Zn2SeS [P3m1], (11-20) surface, 9.7 Å film by GGA-PBEsol → surface formation energy 0.39 J/m2
(10-10)-oriented GaN surface, 8.3 Å thick film by vdW-DF-cx → surface formation energy 1.92 J/m2
(100)-oriented Ga2AlAs2Sb surface [Pmn2_1], 8.2 Å thick film by vdW-DF-C09 (remark: doubtful: it includes the strain energy of another functional's geometry) → surface formation energy 0.77 J/m2
(11-20)-oriented InBPAs surface [P3m1], 3.7 Å thick film by GGA-PBEsol → surface formation energy 0.35 J/m2
(001)-oriented WGe2 surface [I4/mmm], 8.2 Å thick film by SevenNet-0 (machine-learned potential) → surface formation energy 0.24 J/m2
Hf5C2N3 [R-3m], (100) surface, 11.1 Å film by GGA-PBE → surface formation energy 3.38 J/m2
(110)-oriented ordered PbSe0.2Te0.8 surface [I4/mmm], 9.6 Å thick film by PET-MAD-S 1.6 (machine-learned potential) → surface formation energy 0.27 J/m2
(11-20)-oriented ordered Mg0.5Hg0.5Se surface [R3m], 8.6 Å thick film by GGA-PBEsol → surface formation energy 0.33 J/m2
NiH [Fm-3m], (001) surface, 7.4 Å film by GGA-PBE → surface formation energy 1.23 J/m2
(110)-oriented GeCSi4 surface [P-1], 13.8 Å thick film by r²SCAN → surface formation energy 2.09 J/m2
(111)-oriented Co surface [Fm-3m], 8.1 Å thick film by optB88-vdW (remark: doubtful: it includes the strain energy of another functional's geometry) → surface formation energy 2.45 J/m2; vs lab value: Co (Fm-3m): mean surface energy 1.95 J/m² (solid at melting point)
HfSnO4 [C2/m], (100) surface, 10.5 Å film by r2SCAN+rVV10 (remark: doubtful: it includes the strain energy of another functional's geometry) → surface formation energy 1.58 J/m2
half-Heusler MgNiBi [F-43m], (110) surface, 11.1 Å film by GGA-PBE → surface formation energy 0.79 J/m2
GeZrO4 [Cmmm], (100) surface, 9.9 Å film by rigid-ion Morse (force field) → surface formation energy 2.33 J/m2
(110)-oriented RuNiAl2 surface [P4/mmm], 12.6 Å thick film by r²SCAN (remark: doubtful: it includes the strain energy of another functional's geometry) → surface formation energy 2.11 J/m2
CdMnZnTe3 [Imm2], (010) surface, 6.6 Å film by PW91+U (remark: doubtful: it includes the strain energy of another functional's geometry) → surface formation energy 0.27 J/m2
wurtzite AlAs [P63mc], (10-10) surface, 6.9 Å film by revPBE (remark: doubtful: it includes the strain energy of another functional's geometry) → surface formation energy 0.57 J/m2
Na2CoRuO4 [C2/m], (010) surface, 7.6 Å film by GGA-PBEsol (remark: doubtful: it includes the strain energy of another functional's geometry) → surface formation energy 1.23 J/m2
baddeleyite (ZrO2), (010) surface plane, 7.9 Å thick film by LDA (remark: doubtful: it includes the strain energy of another functional's geometry) → surface formation energy 2.70 J/m2; vs lab value: ZrO2 (monoclinic, P21/c): mean surface energy 1.9 J/m² (surface enthalpy, derived from calorimetric data)
(001)-oriented CsI3 surface [Pnma], 5.0 Å thick film by PET-OMAD-S (machine-learned potential) → surface formation energy 0.08 J/m2
ZrNb2 [Fmmm], (010) surface, 9.9 Å film by revPBE (remark: doubtful: it includes the strain energy of another functional's geometry) → surface formation energy 1.76 J/m2
(100)-oriented NbW surface [Cmmm], 9.6 Å thick film by WC → surface formation energy 3.78 J/m2
Ta2CS [R-3m], (11-20) surface, 14.6 Å film by SevenNet-0 (machine-learned potential) → surface formation energy 1.51 J/m2
GeSb2Te4 [R-3m], (10-11) surface, 11.0 Å film by GGA-PBEsol → surface formation energy 0.35 J/m2
(11-20)-oriented Zr2CN surface [R-3m], 9.9 Å thick film by rVV10 (remark: doubtful: it includes the strain energy of another functional's geometry) → surface formation energy 3.22 J/m2
(001)-oriented Na3HF2 surface [C2/m], 12.7 Å thick film by LDA → surface formation energy 0.56 J/m2
(10-10)-oriented ZrMoP surface [P-62m], 11.9 Å thick film by GGA-PBEsol → surface formation energy 2.48 J/m2
(11-20)-oriented ordered K0.5Na0.5F surface [R-3m], 8.7 Å thick film by GGA-PBEsol → surface formation energy 0.45 J/m2
(110)-oriented ordered Zr0.5Ti0.5N surface [P4/mmm], 4.4 Å thick film by GGA-PBEsol → surface formation energy 1.53 J/m2
(010)-oriented ordered Hf0.5Ti0.5Si2 surface [Amm2], 3.6 Å thick film by PET-MAD-S 1.6 (machine-learned potential) → surface formation energy 1.91 J/m2
(110)-oriented GaP surface, 15.6 Å thick film by GGA-PBEsol (remark: doubtful: it includes the strain energy of another functional's geometry) → surface formation energy 0.91 J/m2; vs lab value: surface energy 0.94 J/m² ((110) face, fracture energy, fracture experiments)
(100)-oriented WMo2 surface [Fmmm], 7.8 Å thick film by PET-OMat-S (machine-learned potential) → surface formation energy 3.46 J/m2